Simulation summary

Cs2Mg2Zn6As3P3 (Fmm2, no. 42), Fmm2 configuration, 47% heteroatomic pairs
functional: WC
remark: doubtful: it includes the strain energy of another functional's geometry
total energy with respect to the C2 configuration with 73% unlike-atom pairs: 1.528 meV/atom